Simulation summary

1. bare TiSi$_2$(001) in the C54 phase, reaction [C4H9O3P]H* + HfCl4 → [C4H9O3P]HfCl3* + HCl at a full inhibitor layer of butylphosphonic acid (bound by BuPO3H2 → PC4H10O3* + H*; 3.8 per nm²), 1.57 nm² cell, gas at 10 Pa: transition-state theory on r2SCAN+rVV10 (remark: not checked against measurements; a chelated product may be lower; the slab has a lower form; with estimated vibrations) log10 of the net rate per site in s⁻¹ at 150 °C, for this reaction in the absence of competing ones 4.1, log10 of the net rate per site in s⁻¹ at 250 °C, for this reaction in the absence of competing ones 4.1, log10 of the net rate per site in s⁻¹ at 350 °C, for this reaction in the absence of competing ones 4.0
2. a-Al$_2$O$_3$ slab with 7.2 surface OH per nm², reaction [C6H13S]* + Mo(CO)6 → [C6H13S]Mo(CO)5* + CO at a full inhibitor layer of hexanethiol (bound by HexSH + OH* → C6H13S* + H2O; 4.5 per nm²), 1.11 nm² cell, gas at 10 Pa: transition-state theory on rev-vdW-DF2//r2SCAN+rVV10 (remark: not checked against measurements; from a constrained structure, not a true saddle; one patch of a glass that a learned potential made; the slab has a lower form; with estimated vibrations) log10 of the net rate per site in s⁻¹ at 150 °C, for this reaction in the absence of competing ones -33.2, log10 of the net rate per site in s⁻¹ at 250 °C, for this reaction in the absence of competing ones -26.9, log10 of the net rate per site in s⁻¹ at 350 °C, for this reaction in the absence of competing ones -22.6
3. a-SiO$_2$ slab with 4.1 surface OH per nm², reaction O-H* + MoCl5 → O-MoCl4* + HCl at a full inhibitor layer of dichlorodimethylsilane (bound by SiMe2Cl2 + H* → SiC2H6Cl* + HCl; 2.8 per nm²), 1.45 nm² cell, gas at 10 Pa: transition-state theory on HSE06-D3(BJ)//r2SCAN+rVV10 (remark: not checked against measurements; one patch of a glass that a learned potential made; the slab has a lower form; with estimated vibrations) log10 of the net rate per site in s⁻¹ at 250 °C, for this reaction in the absence of competing ones -8.4, log10 of the net rate per site in s⁻¹ at 400 °C, for this reaction in the absence of competing ones -7.0, log10 of the net rate per site in s⁻¹ at 550 °C, for this reaction in the absence of competing ones -6.1
4. clean tungsten (110) surface, reaction [C2H6N]* + HfCp2Me2 → Me* + [C2H6N]Hf(C5H5)2Me (HfCp2Me2 = bis(cyclopentadienyl)dimethylhafnium) at a full inhibitor layer of bis(dimethylamino)dimethylsilane (bound by SiMe2(NMe2)2 → SiC4H12N* + C2H6N*; 1.3 per nm²), 1.48 nm² cell, gas at 10 Pa: transition-state theory on rev-vdW-DF2//r2SCAN+rVV10 (remark: not checked against measurements; with estimated vibrations) log10 of the net rate per site in s⁻¹ at 150 °C, for this reaction in the absence of competing ones -19.8, log10 of the net rate per site in s⁻¹ at 250 °C, for this reaction in the absence of competing ones -16.8, log10 of the net rate per site in s⁻¹ at 350 °C, for this reaction in the absence of competing ones -14.7
5. amorphous Si$_3$N$_4$ surface with 4.3 NH$_2$ nm⁻² and 4.3 NH nm⁻², reaction N-H* + PH3 → N-PH2* + H2, 1.16 nm² cell, gas at 10 Pa: transition-state theory on HSE06-D3(BJ)//r2SCAN+rVV10 (remark: r2SCAN+rVV10 missed its lab check on sticking probabilities; its edge-sharing tetrahedra may be unusually reactive; one patch of a glass that a learned potential made; the slab has a lower form) log10 of the net rate per site in s⁻¹ at 150 °C, for this reaction in the absence of competing ones -23.0, log10 of the net rate per site in s⁻¹ at 250 °C, for this reaction in the absence of competing ones -18.5, log10 of the net rate per site in s⁻¹ at 350 °C, for this reaction in the absence of competing ones -15.5, log10 of the net rate per site in s⁻¹ at 450 °C, for this reaction in the absence of competing ones -13.3
6. a-HfO$_2$ slab with 6.7 surface OH per nm², reaction O-H* + Ru(tmm)(CO)3 → O-Ru(CO)3(tmm·H)* (Ru(tmm)(CO)3 = tricarbonyl(trimethylenemethane)ruthenium) at a full inhibitor layer of butanethiol (bound by BuSH + OH* → C4H9S* + H2O; 3.3 per nm²), 1.19 nm² cell, gas at 10 Pa: transition-state theory on ωB97M-V//r2SCAN+rVV10 (remark: not checked against measurements; from a constrained structure, not a true saddle; one patch of a glass that a learned potential made; the product can fall back, so it assumes a further step that takes 1 s; the true top may be higher; with estimated vibrations) log10 of the net rate per site in s⁻¹ at 150 °C, for this reaction in the absence of competing ones -25.8, log10 of the net rate per site in s⁻¹ at 250 °C, for this reaction in the absence of competing ones -23.5, log10 of the net rate per site in s⁻¹ at 350 °C, for this reaction in the absence of competing ones -22.0
7. a-TiO$_2$ slab with 4.1 surface OH per nm², reaction C6H6N* + H* → aniline at a full inhibitor layer of aniline (bound by aniline + OH* → C6H6N* + H2O; 2.7 per nm²), 1.46 nm² cell: transition-state theory on r2SCAN+rVV10 (remark: this method missed its lab check on layers' densities and losses; one patch of a glass that a learned potential made; the loss may only thin the layer) log10 of the net rate per site in s⁻¹ at 150 °C, for this reaction in the absence of competing ones 2.7, log10 of the net rate per site in s⁻¹ at 250 °C, for this reaction in the absence of competing ones 5.7, log10 of the net rate per site in s⁻¹ at 350 °C, for this reaction in the absence of competing ones 7.6, log10 of the net rate per site in s⁻¹ at 450 °C, for this reaction in the absence of competing ones 8.9
8. clean ruthenium (10-10) surface, reaction MoO2Cl2 → MoOCl2* + O*, 0.92 nm² cell, gas at 10 Pa: transition-state theory on r2SCAN+rVV10 (remark: this method missed its lab check on sticking probabilities; a higher saddle may lie on the way; r2SCAN+rVV10's magnetism here may be an artefact; the product can fall back, so it assumes a further step that takes 1 s; with estimated vibrations) log10 of the net rate per site in s⁻¹ at 150 °C, for this reaction in the absence of competing ones -5.4, log10 of the net rate per site in s⁻¹ at 250 °C, for this reaction in the absence of competing ones -4.3, log10 of the net rate per site in s⁻¹ at 350 °C, for this reaction in the absence of competing ones -3.6, log10 of the net rate per site in s⁻¹ at 450 °C, for this reaction in the absence of competing ones -3.0
9. clean TiN(100) surface, reaction hexyne → C6H10* (in which its C bonds to the surface's N; hexyne = 3-hexyne), 1.16 nm² cell, gas at 10 Pa: transition-state theory on optB88-vdW//r2SCAN+rVV10 (remark: r2SCAN+rVV10 missed its lab check on sticking probabilities; the product can fall back, so it assumes a further step that takes 1 s; with estimated vibrations) log10 of the net rate per site in s⁻¹ at 150 °C, for this reaction in the absence of competing ones -3.9, log10 of the net rate per site in s⁻¹ at 250 °C, for this reaction in the absence of competing ones -5.7, log10 of the net rate per site in s⁻¹ at 350 °C, for this reaction in the absence of competing ones -6.9, log10 of the net rate per site in s⁻¹ at 450 °C, for this reaction in the absence of competing ones -7.7
10. Si(100) (2×1) reconstructed surface with every dimer atom capped by one Cl, reaction GeCl4 → GeCl3* + Cl* (opening one of the surface's Si-Si bonds), 1.18 nm² cell, gas at 10 Pa: transition-state theory on HSE06-D3(BJ)//r2SCAN+rVV10 (remark: r2SCAN+rVV10 missed its lab check on sticking probabilities; a higher saddle may lie on the way; its electronic state is in doubt; the product can fall back, so it assumes a further step that takes 1 s; the saddle covers only part of the step) log10 of the net rate per site in s⁻¹ at 150 °C, for this reaction in the absence of competing ones -26.9, log10 of the net rate per site in s⁻¹ at 250 °C, for this reaction in the absence of competing ones -24.2, log10 of the net rate per site in s⁻¹ at 350 °C, for this reaction in the absence of competing ones -22.3, log10 of the net rate per site in s⁻¹ at 450 °C, for this reaction in the absence of competing ones -21.0
11. clean copper (111) surface, reaction thiophene → C4H4S* (with its ring open), 0.88 nm² cell, gas at 10 Pa: transition-state theory on r2SCAN+rVV10 (remark: this method missed its lab check on sticking probabilities; the product can fall back, so it assumes a further step that takes 1 s) log10 of the net rate per site in s⁻¹ at 150 °C, for this reaction in the absence of competing ones -2.5, log10 of the net rate per site in s⁻¹ at 250 °C, for this reaction in the absence of competing ones -4.6, log10 of the net rate per site in s⁻¹ at 350 °C, for this reaction in the absence of competing ones -6.0, log10 of the net rate per site in s⁻¹ at 450 °C, for this reaction in the absence of competing ones -7.0
12. amorphous MoO3 with 4.1 OH per nm² (a model of molybdenum's native oxide), reaction C3H9Si* + H2 → C3H10Si + H* at a full inhibitor layer of (dimethylamino)trimethylsilane (bound by SiMe3(NMe2) + H* → SiC3H9* + C2H7N; 2.7 per nm²), 1.46 nm² cell, gas at 10 Pa: transition-state theory on optB88-vdW//r2SCAN+rVV10 (remark: r2SCAN+rVV10 missed its lab check on layers' densities and losses; one patch of a glass that a learned potential made; the loss may only thin the layer; with estimated vibrations) log10 of the net rate per site in s⁻¹ at 150 °C, for this reaction in the absence of competing ones -26.2, log10 of the net rate per site in s⁻¹ at 250 °C, for this reaction in the absence of competing ones -20.7, log10 of the net rate per site in s⁻¹ at 350 °C, for this reaction in the absence of competing ones -16.9, log10 of the net rate per site in s⁻¹ at 450 °C, for this reaction in the absence of competing ones -14.2
13. amorphous WO$_3$ with 4.1 OH/nm² (model of the native oxide on W), reaction Ru(EtCp)2 → C14H17Ru* + H* (by C-H scission; Ru(EtCp)2 = bis(ethylcyclopentadienyl)ruthenium), 1.46 nm² cell, gas at 10 Pa: transition-state theory on HSE06-D3(BJ)//r2SCAN+rVV10 (remark: r2SCAN+rVV10 missed its lab check on sticking probabilities; a by-product's leaving isn't counted; a higher saddle may lie on the way; an unconfirmed saddle; an upper limit; its electronic state is in doubt; one patch of a glass that a learned potential made; the product can fall back, so it assumes a further step that takes 1 s; with estimated vibrations) log10 of the net rate per site in s⁻¹ at 150 °C, for this reaction in the absence of competing ones -16.4, log10 of the net rate per site in s⁻¹ at 250 °C, for this reaction in the absence of competing ones -15.8, log10 of the net rate per site in s⁻¹ at 350 °C, for this reaction in the absence of competing ones -15.6, log10 of the net rate per site in s⁻¹ at 450 °C, for this reaction in the absence of competing ones -15.4
14. a-Ta$_2$O$_5$ slab with 4.7 surface OH per nm², reaction O-H* + Si(nPr)(OMe)3 → O-Si(nPr)(OMe)2* + MeOH (Si(nPr)(OMe)3 = trimethoxy(propyl)silane), 1.27 nm² cell, gas at 10 Pa: transition-state theory on ωB97M-V//r2SCAN+rVV10 (remark: r2SCAN+rVV10 missed its lab check on sticking probabilities; one patch of a glass that a learned potential made; other bonds change too; the saddle may be that of another motion; the slab has a lower form) log10 of the net rate per site in s⁻¹ at 150 °C, for this reaction in the absence of competing ones -2.2, log10 of the net rate per site in s⁻¹ at 250 °C, for this reaction in the absence of competing ones -1.0, log10 of the net rate per site in s⁻¹ at 350 °C, for this reaction in the absence of competing ones -1.5, log10 of the net rate per site in s⁻¹ at 450 °C, for this reaction in the absence of competing ones -1.9
15. hydroxylated m-ZrO$_2$(-111) surface (4.5 bridging OH/nm²), reaction Ru(tmm)(CO)3 → Ru(tmm)(CO)2* + CO (Ru(tmm)(CO)3 = tricarbonyl(trimethylenemethane)ruthenium) at a full inhibitor layer of acetylacetone (enol) (bound by Hacac + OH* → C5H7O2* + H2O; 3.0 per nm²), less one molecule per cell,, 1.33 nm² cell, gas at 10 Pa: transition-state theory on HSE06-D3(BJ)//r2SCAN+rVV10 (remark: not checked against measurements; a spectator ligand has slipped on or left its metal; the reference layer relaxed to a lower form; with estimated vibrations) log10 of the net rate per site in s⁻¹ at 150 °C, for this reaction in the absence of competing ones -17.9, log10 of the net rate per site in s⁻¹ at 250 °C, for this reaction in the absence of competing ones -14.6, log10 of the net rate per site in s⁻¹ at 350 °C, for this reaction in the absence of competing ones -12.4